First-principles data

1. purple plague (AuAl2) (space group Fm-3m): SevenNet-0 (machine-learned potential) longitudinal speed of sound in a polycrystal 4.188 km/s, transverse speed of sound in a polycrystal 1.554 km/s, elastic Debye temperature 198.3 K [measured: Debye temperature 192 K (from 197Au recoil-free fraction, Mössbauer recoil-free fraction)]